First-principles data

| Formula | Space group | System | Functional | Remark | Initial-state Y 3d core-level shift ΔEB with respect to the perfect crystal for the atom at 3.1 Å from the defect centre [eV] | Initial-state Y 3d core-level shift ΔEB with respect to the perfect crystal for the atom at 4.0 Å from the defect centre [eV] | Initial-state Y 3d core-level shift ΔEB with respect to the perfect crystal for the atom at 4.4 Å from the defect centre [eV] | Initial-state Y 3d core-level shift ΔEB with respect to the perfect crystal for the atom at 4.5 Å from the defect centre [eV] | Initial-state Y 3d core-level shift ΔEB with respect to the perfect crystal for the atom at 4.8 Å from the defect centre [eV] |
|---|---|---|---|---|---|---|---|---|---|
| cubic Y2O3 | Ia-3 | Hf on Y's site next to Si on Y's site, charge 0, on the Y site with 6 O at 2.25 to 2.33 Å | r2SCAN | such values missed their lab check, which had only other elements | 0.31 | 0.27 | 0.00 | 0.23 | 0.08 |